Relaxed structures from a DFT study of gaseous NiH(iPr-amd); name: (N,N'-diisopropylacetamidinato)hydridonickel

They can include metastable forms and fragments. An ion may have rearranged or come apart. Learned potentials proposed many of the starting structures.

The neutral form of NiH(iPr-amd) (8 C, 18 H, 2 N and 1 Ni atoms, triplet), relaxed in ωB97X-D3(BJ):
29
pbc="F F F"
Ni 1.79 -0.018 0.897
H 2.511 0.602 2.117
C 1.228 3.349 -0.517
C 0.017 2.453 -0.265
C -0.722 2.86 1.014
N 0.476 1.078 -0.181
C -0.278 0.006 -0.319
C -1.69 -0.006 -0.847
N 0.355 -1.094 0.116
C -0.193 -2.437 0.044
C 0.148 -3.096 -1.296
C 0.356 -3.249 1.215
H 0.929 4.406 -0.601
H 1.943 3.254 0.317
H 1.743 3.054 -1.444
H -0.673 2.562 -1.123
H -1.613 2.233 1.174
H -0.057 2.735 1.883
H -1.046 3.913 0.97
H -1.814 -0.796 -1.601
H -2.39 -0.218 -0.024
H -1.962 0.957 -1.295
H -1.295 -2.401 0.146
H -0.27 -4.114 -1.359
H 1.242 -3.16 -1.414
H -0.245 -2.51 -2.142
H 1.457 -3.3 1.156
H 0.089 -2.781 2.175
H -0.035 -4.279 1.205

The anion of NiH(iPr-amd) (8 C, 18 H, 2 N and 1 Ni atoms, charge -1, doublet), relaxed in ωB97X-D3(BJ):
29
pbc="F F F"
Ni 1.995 -0.31 0.747
H 3.434 -0.92 1.123
C -0.582 -0.171 3.571
C -1.046 -0.478 2.144
C -1.298 -1.986 1.978
N -0.038 -0.021 1.223
C -0.3 0.394 -0.005
C -1.719 0.602 -0.515
N 0.786 0.599 -0.728
C 0.786 0.961 -2.122
C 2.122 1.638 -2.441
C 0.58 -0.269 -3.02
H -1.301 -0.536 4.326
H 0.396 -0.649 3.745
H -0.446 0.915 3.702
H -2.014 0.046 1.988
H -1.664 -2.212 0.964
H -0.348 -2.527 2.116
H -2.038 -2.365 2.708
H -1.735 1.088 -1.499
H -2.242 -0.364 -0.603
H -2.295 1.225 0.188
H -0.017 1.693 -2.358
H 2.194 1.922 -3.506
H 2.948 0.951 -2.193
H 2.249 2.539 -1.82
H 1.356 -1.018 -2.789
H -0.401 -0.735 -2.828
H 0.639 -0.012 -4.094
